Calculated properties

| Compound | Symmetry | Case | Functional | Remark | Result |
|---|---|---|---|---|---|
| L12 PtNi3 | Pm-3m | Ir substituting for Pt, 1 in 8 | DFT (r2SCAN) | doubtful: the cells may be in different spin or electronic states, so their differences needn't come from the stated change | energy of substitution 0.4 eV |
| tantalum tungsten molybdenum nitride TaW4MoN6 | P3m1 | neutral tungsten vacancy (site 3 of 4), supercell size: 48 atoms | DFT (r2SCAN) | - | DOS near EF (about ±0.4 eV) 0.562 states/eV per atom |